Simulation summary

MACE-MPA-0+D3(BJ) (machine-learned potential) predicts that Cd1 O2 Sr2 Te2 Zn1 [Cm] has a heat of formation of -1.64 eV per atom. PET-MAD-S 1.6 (machine-learned potential) predicts that C1 Nb1 Sn1 Zr1 [P-3m1] has a heat of formation of -0.71 eV per atom.